DFT results

PET-MAD-S 1.6 (machine-learned potential) gives LiCdAuSn (space group F4̄3m) (remark: without LO-TO splitting) a highest optical phonon frequency at Γ of 256 1/cm. PET-MAD-S 1.6+D3(BJ) (machine-learned potential) gives Ag₂In₂SeTe₃ (space group C2) ((001) in-plane biaxial strain of +2.4%) an average volume per atom of 32.3 Å3/atom. PET-OMat-S (machine-learned potential) predicts that Mo₃Cr₃Si₂ (space group R32) has a formation energy per atom of -0.27 eV/atom. PBEsol gives InAlPSb (space group Pmm2) (P = 1 GPa) an a of 5.222 angstrom, a lattice parameter b of 5.210 angstrom, a lattice parameter c of 3.135 angstrom, a ρ of 5.734 g cm⁻³, an average distance from each atom to its closest neighbor of 2.688 angstrom and a distance from indium to the closest atom in its first coordination shell of 2.661 angstrom.